First-principles data

Nb3SBr7 (space group P3m1)
functional: GW (G0W0@r2SCAN)
calculated band gap: 1.6 eV